Computed values

formula & space group & theory & remark & energy relative to the Fm-3m order [meV/atom] \\
\hline
VCo$_{2}$Ga & No. 221 & BEEF-vdW & doubtful: it includes the strain energy of another functional's geometry & 57.99 \\